Computed values

In2Ta3Se6 (P-6m2, hexagonal) was studied in r²SCAN+rVV10, where its states at the Fermi level per eV per atom of its element (In 5s) equals 0.024, its states at the Fermi level per eV per atom of its element (In 5p) equals 0.093, its states at the Fermi level per eV per atom of its element (Ta 5d) equals 0.75 and its states at the Fermi level per eV per atom of its element (Se 4p) equals 0.093.
Within r2SCAN meta-GGA, NbPt7 (C2/m, monoclinic) is found to have a states at the Fermi level per eV per atom of its element (Nb 4d) of 0.39 and a states at the Fermi level per eV per atom of its element (Pt 5d) of 0.66.